1. Ba4F3LiN2 (C2/m, #12): DFT-r2SCAN E_form -2.17 eV atom⁻¹